| Crystal | Symmetry | Case | Theory | Result |
|---|---|---|---|---|
| rock-salt NaF | Fm-3m | -3% uniaxial strain along [110], other dimensions held | PBE+D3 | mean electron effective mass 0.56 m_e |
| wurtzite GeC | P63mc | +1% biaxial strain in the (0001) plane | AM05 | calculated band gap 2.2 eV |